mTASK predicts that orthorhombic Al8Bi3P5 (space group Amm2) has an electron effective mass m* of 0.30 m₀.
DFT-PBEsol gives tetragonal Ag2O4SiZn (space group I-4) (remark: doubtful: the gap is so narrow that the bands may be inverted) an electron effective mass m* of 0.27 m₀.
In the lab, Kr (solid, Fm-3m) shows an electron mass of 0.5 m_e (from Wannier series of methyl iodide impurity, impurity absorption spectra). r²SCAN+rVV10 predicts that hexagonal Kr (krypton) (space group P6_3/mmc) has an electron effective mass m* of 0.45 m₀.
r²SCAN+D3(BJ) predicts that GeH3BCl5NSi (space group P21/m) (at 2 GPa) has an electron effective mass m* of 2.27 m₀.
PBEsol+D3 gives orthorhombic C2H6S2 (space group P2_12_12_1) (+1.5% shear, axes [100] and [010]) an electron effective mass m* of 1.40 m₀.
MN15-L predicts that trigonal AsI6MgNa (space group P312) has an electron effective mass m* of 0.68 m₀.
TASK predicts that orthorhombic C2Cl3N (space group Cmc2_1) (3 GPa) has an electron effective mass m* of 1.40 m₀.
DFT-PBEsol gives orthorhombic Br3ClCs2Ge (space group Immm) (-3% (001) biaxial strain, out-of-plane dimension fixed) an electron effective mass m* of 0.13 m₀.
AK13 gives triclinic C6H6In2F2O4 (space group P-1) (0.5 GPa) an electron effective mass m* of 1.52 m₀.
PBEsol+SOC gives La2Si2O7 (space group C2/m) an electron effective mass m* of 0.62 m₀.
TASK gives rhombohedral AgAu3Ga4O8 (space group R-3m) an electron effective mass m* of 0.49 m₀.
revTPSS predicts that monoclinic Mg6SeTe5 (space group C2/m) (+1.2% shear, axes [001] and [010]) (remark: doubtful) has an electron effective mass m* of 0.23 m₀.
DFT-r2SCAN predicts that orthorhombic La4O8Pt (space group Cmmm) (1.5 GPa) has an electron effective mass m* of 0.59 m₀.
DFT-r2SCAN predicts that monoclinic Cd2K2SrTe4 (space group C2/m) ((010) biaxial strain, ε = -0.8%) has an electron effective mass m* of 0.24 m₀.
SG4 gives In3Se2S (space group P3m1) an electron effective mass m* of 0.10 m₀.
DFT (LDA) gives monoclinic ordered InSe0.5S0.5 (space group P2/m) (remark: doubtful) an electron effective mass m* of 0.27 m₀.
DFT-HSE06 gives tetragonal caesium lead bromide (uniaxial strain ∥ [001]: -1%) an electron effective mass m* of 0.23 m₀.
r²SCAN+rVV10 gives rhombohedral SSc2Se2 (space group R3m) an electron effective mass m* of 0.71 m₀.
TASK gives K2NiF4-type dicalcium germanate (+1.5% (001) biaxial strain, out-of-plane dimension fixed) an electron effective mass m* of 0.49 m₀.
HISS predicts that LiLa2FeO6 (space group R-3) (+0.75% uniaxial strain along [0001]) (remark: not the ground state) has an electron effective mass m* of 1.48 m₀.
r²SCAN+rVV10 gives Pb2GeI6 (space group R-3m) an electron effective mass m* of 0.39 m₀.
DFT-r2SCAN gives rhombohedral Mg2O6TiZr (space group R3) ((11-20) biaxial strain, ε = -1.2%) (remark: doubtful) an electron effective mass m* of 4.52 m₀.
DFT-r2SCAN gives ilmenite-type ZnTiO3 (space group R-3) (+1% biaxial strain in the (0001) plane) an electron effective mass m* of 3.19 m₀.
DFT-r2SCAN gives ThSF2 (space group Pmmn) (remark: doubtful) an electron effective mass m* of 2.40 m₀.